Simulation summary

| Formula | System | Theory | Remark | Result |
|---|---|---|---|---|
| silicon at the coincidence-lattice interface between the (0001) face of Ru and the (001) face of TiN | solute replacing the most compressed Ru atom, one per 1.01 nm², 16:11 surface-cell coincidence, 4.3° rotation, strain on TiN 3.1% and -0.2% | r2SCAN | not checked against measurements; an idealized interface, with no sites tried inside the TiN | segregation energy from substitutional solution in bulk ruthenium (negative when the solute is bound) -0.59 eV |
| Al at the coincidence-site interface formed by Ru(0001) and WC-structure TaN(0001) with N termination | interfacial solute density of one atom per 1.01 nm², 16:13 surface cells in coincidence at 13.9°, TaN side strained by 2.2% and 2.2% | RPBE | not checked against measurements; an idealized interface, with no sites tried inside the TaN | energy change on moving the solute from a substitutional site in bulk Ru to the most stable segregation site -0.89 eV |
| Ge impurity at the (101̄2) symmetric tilt boundary with [12̄10] tilt axis in hexagonal close-packed Ru | one impurity atom per 0.69 nm² | RPBE | the same calculation in r2SCAN missed its lab check | energy change on moving the solute from a substitutional site in bulk Ru to the most stable segregation site -0.75 eV |
| Ru(0001)/β-Si₃N₄(0001) CSL heterointerface containing V | substitution at the most open Ru site, coverage one solute per 1.58 nm², 25 and 3 surface cells matched, relative rotation 30°, Si₃N₄ strained 2.6% and 2.6% | r2SCAN | not checked against measurements; an idealized interface, with no sites tried inside the Si3N4 | segregation energy from substitutional solution in bulk ruthenium (negative when the solute is bound) -0.34 eV |